First-principles data

Within PBEsol, Nb2MoAl in P42/mmc is found to have a D(E) averaged from about 0.4 eV below to about 0.4 eV above EF of 0.776 states/eV per atom and an energy relative to the Fm-3m ordering of -46.89 meV/atom. TaSn3S8 in P-3m1 (-1.5% biaxial strain in the (0001) plane) was studied in r2SCAN+D3(BJ), where its D(E) averaged from about 0.4 eV below to about 0.4 eV above EF equals 0.158 states/eV per atom, its energy relative to the unstrained structure equals 5.770 meV/atom and its avg. in-plane stress (+ = tension) equals -2.840 GPa. Zr4PtIn2Ga in I4/mmm was studied in r²SCAN, where its D(E) averaged from about 0.4 eV below to about 0.4 eV above EF equals 0.658 states/eV per atom. VSeS in Pm (spins alternating (010) planes) was studied in r2SCAN+D3(BJ), where its D(E) averaged from about 0.4 eV below to about 0.4 eV above EF equals 0.541 states/eV per atom and its largest local spin magnetic moment μ_spin equals 0.902 μB. MnPtTe in R3m was studied in r²SCAN, where its D(E) averaged from about 0.4 eV below to about 0.4 eV above EF equals 0.166 states/eV per atom and its largest local spin magnetic moment μ_spin equals 4.164 μB. KIrAu3C6N6 in P312 was studied in r²SCAN, where its D(E) averaged from about 0.4 eV below to about 0.4 eV above EF equals 0.237 states/eV per atom. ZrTi7Au2Ag2 in I4mm (+1.5% biaxial strain in the (001) plane) was studied in vdW-DF-cx, where its D(E) averaged from about 0.4 eV below to about 0.4 eV above EF equals 0.772 states/eV per atom. Within LDA, V3Cr4 in R-3 is found to have a D(E) averaged from about 0.4 eV below to about 0.4 eV above EF of 0.880 states/eV per atom.